At the HSE06 level, the lithium–nitrogen complex (Li(i)–N(O)) in m-HfO2 (q = -1, S = 1/2, 4-fold coordinated O site with a mean Hf–O distance of 2.20 Å, approximate C1 symmetry) (remark: this charge is never the stable one) shows a net spin on all the Hf atoms of 0.54 electrons, a net spin on all the Li atoms of 0.16 electrons, a net spin on all the N atoms of 0.00 electrons and a net spin on all the O atoms of 0.30 electrons.